With r2SCAN, we obtain for orthorhombic TlIn3F10 [Pmma] a frequency of the most intense IR-active phonon of 521 1/cm, an IIR of the strongest band of 438 km/mol, a total infrared absorption intensity of 3356 km/mol and a max. polar LO freq. of 587 1/cm. Calculations on hexagonal Ba2Zn2As2O [P63/mmc] with r2SCAN yield a frequency of the most intense IR-active phonon of 390 1/cm, an IIR of the strongest band of 1160 km/mol, a total infrared absorption intensity of 3667 km/mol and a max. polar LO freq. of 457 1/cm. Calculations on tetragonal SmCrO4 [I4122] with r²SCAN+U and HSE06 yield a frequency of the most intense IR-active phonon of 747 1/cm, an IIR of the strongest band of 2123 km/mol, a total infrared absorption intensity of 5849 km/mol and a max. polar LO freq. of 943 1/cm. With r2SCAN, we obtain for tetragonal MgIn2GeN4 [I-42m] a frequency of the most intense IR-active phonon of 524 1/cm, an IIR of the strongest band of 3396 km/mol, a total infrared absorption intensity of 7545 km/mol and a max. polar LO freq. of 722 1/cm. With r2SCAN, we obtain for orthorhombic SrGe2B2O8 [Pnma] a frequency of the most intense IR-active phonon of 827 1/cm, an IIR of the strongest band of 1974 km/mol, a total infrared absorption intensity of 10250 km/mol and a max. polar LO freq. of 1138 1/cm. With r2SCAN, we obtain for hexagonal Rb2ThSi3O9 [P63/m] a frequency of the most intense IR-active phonon of 966 1/cm, an IIR of the strongest band of 3466 km/mol, a total infrared absorption intensity of 11349 km/mol and a max. polar LO freq. of 1100 1/cm. Calculations on wurtsalt ZnZrN2 [P3m1] with r2SCAN yield a frequency of the most intense IR-active phonon of 271 1/cm, an IIR of the strongest band of 5065 km/mol, a total infrared absorption intensity of 6916 km/mol and a max. polar LO freq. of 735 1/cm. Calculations on FeInGaF6 [C2] with r²SCAN+U and HSE06 yield a frequency of the most intense IR-active phonon of 370 1/cm, an IIR of the strongest band of 379 km/mol, a total infrared absorption intensity of 2202 km/mol and a max. polar LO freq. of 524 1/cm. With r²SCAN+rVV10 and r²SCAN, we obtain for SrAgBiS3 [P21/m] a frequency of the most intense IR-active phonon of 124 1/cm, an IIR of the strongest band of 688 km/mol, a total infrared absorption intensity of 3028 km/mol and a max. polar LO freq. of 274 1/cm. With r²SCAN+U+rVV10 and HSE06, we obtain for orthorhombic Cs2MnBr4 [Pnma] a frequency of the most intense IR-active phonon of 235 1/cm, an IIR of the strongest band of 96.4 km/mol, a total infrared absorption intensity of 441 km/mol and a max. polar LO freq. of 254 1/cm. Calculations on AgCoS2 [R-3m] with r2SCAN yield a frequency of the most intense IR-active phonon of 401 1/cm, an IIR of the strongest band of 32.8 km/mol, a total infrared absorption intensity of 64.2 km/mol and a max. polar LO freq. of 408 1/cm. Calculations on Hg3AsSe4Br [P63mc] with r²SCAN+rVV10 and r²SCAN yield a frequency of the most intense IR-active phonon of 139 1/cm, an IIR of the strongest band of 379 km/mol, a total infrared absorption intensity of 1136 km/mol and a max. polar LO freq. of 272 1/cm. With r2SCAN, we obtain for tetragonal Zr3Ni4Bi4 [I-42m] a frequency of the most intense IR-active phonon of 222 1/cm, an IIR of the strongest band of 1123 km/mol, a total infrared absorption intensity of 2615 km/mol and a max. polar LO freq. of 239 1/cm. With r²SCAN+rVV10 and r²SCAN, we obtain for orthorhombic Ba2MgS3 [Pnma] a frequency of the most intense IR-active phonon of 307 1/cm, an IIR of the strongest band of 360 km/mol, a total infrared absorption intensity of 2223 km/mol and a max. polar LO freq. of 379 1/cm. With r²SCAN+U and HSE06, we obtain for beta-Ni2P2O7 a frequency of the most intense IR-active phonon of 1060 1/cm, an IIR of the strongest band of 2242 km/mol, a total infrared absorption intensity of 8817 km/mol and a max. polar LO freq. of 1261 1/cm. Calculations on tetragonal Cu6TaVTe8 [P-4m2] with r²SCAN+rVV10 and r²SCAN yield a frequency of the most intense IR-active phonon of 224 1/cm, an IIR of the strongest band of 65.1 km/mol, a total infrared absorption intensity of 242 km/mol and a max. polar LO freq. of 300 1/cm.